DFT results

| Compound | Symmetry | Case | Method | Remark | Result |
|---|---|---|---|---|---|
| V7Ru | I4/mmm | - | HSE | - | E_f -0.24 eV/atom |
| C6H8Cl6Cu2N4 | P-1 | -0.8% equibiaxial strain in (001) | rVV10 | not the ground state | largest local spin magnetic moment μ_spin 0.518 μB; strain energy E_s 0.271 meV atom⁻¹; average in-plane stress (tensile positive) -0.314 GPa |
| Sc2CI2 | P-3m1 | - | M06-SX | - | calculated E_g (direct) 2.200 eV |
| InOBr | Pmmn | at the lattice parameters of TlOBr | PET-OMAD-S+D3(BJ) (machine-learned potential) | - | Voigt–Reuss–Hill shear modulus 18.20 GPa; Young's modulus E in the Hill approximation 43.07 GPa; Poisson's ratio (Hill) 0.183 |
| MnPt2Al | Cmmm | - | HSE | not the ground state | DOS within ~0.2 eV of E_F 0.186 states/eV per atom; spin polarisation in the vicinity of the Fermi level 10.82 %; largest local spin magnetic moment μ_spin 4.302 μB |
| Sr2ScIn3O8 | R-3m | - | GW (G0W0@PBEsol) | - | calculated E_g (direct) 3.492 eV |
| Ag2Te2Se | C2/m | (001) in-plane biaxial strain of -4.5%, no out-of-plane cell relaxation | r²SCAN | - | DOS within ~0.2 eV of E_F 0.442 states/eV per atom; average in-plane stress (tensile positive) -6.243 GPa |
| Ta3GaC2 | P6_3/mmc | - | PET-OMAD-S (machine-learned potential) | - | lowest zone-center optical phonon frequency (negative if imaginary) 46.94 1/cm |
| Pb2HfTiO6 | P4/mmm | - | r²SCAN | - | unit cell dimension a 4.049 Å; lattice parameter c 8.017 Å; ρ 9.310 g/cm3; average nearest-neighbor distance 2.145 Å |
| Cd2Sn2Se3Te | Amm2 | at the lattice parameters of Pb2Sn2Se3Te | DFT-LDA | - | calculated E_gap 0.00 eV |
| Ac2HfN2S2 | I4/mmm | +3% [001] uniaxial strain, lateral dimensions fixed | HSE | - | average nearest-neighbor distance 2.488 Å; distance from sulfur to the closest atom in its first coordination shell 2.662 Å; longest center-to-vertex distance in the S coordination polyhedron 2.662 Å |
| Cd2HgZnTe4 | Pm | - | r²SCAN | - | calculated E_gap 0.75 eV |
| KLiSn4Cl10 | I422 | - | HSE06@PBE | - | calculated E_gap 3.75 eV |
| Mg2Pb3S3Se2 | Imm2 | +2% equibiaxial strain in (001) | r²SCAN | - | directional harmonic mean hole mass ⟨1/m_h*⟩⁻¹ 0.292 m0; strain energy E_s 6.430 meV atom⁻¹; average in-plane stress (tensile positive) 2.091 GPa |
| YScCu2O4 | P-3m1 | - | r²SCAN | - | unit cell dimension a 3.384 Å; lattice parameter c 11.39 Å; ρ 4.779 g/cm3; average nearest-neighbor distance 1.917 Å; distance from yttrium to the closest atom in its first coordination shell 2.241 Å; longest center-to-vertex distance in the Y coordination polyhedron 2.241 Å |
| RbInBiH | P3m1 | - | r²SCAN | - | directional harmonic mean hole mass ⟨1/m_h*⟩⁻¹ 0.077 m0 |